Computed values

Calculations on the lanthanum magnesium nickel oxide La2MgNiO6 in R-3 (600 K) with r²SCAN+U yield a lattice thermal conductivity of 1.8 W/(m K), an isotopically pure lattice thermal conductivity of 1.8 W/(m K), a lattice thermal conductivity in 100 nm grains of 1.7 W/(m K), a lattice thermal diffusivity of 0.52 mm²/s, an isochoric heat capacity of 3.38 MJ/(m³ K) and a heat capacity weighted anharmonic linewidth percent of frequency of 5.9.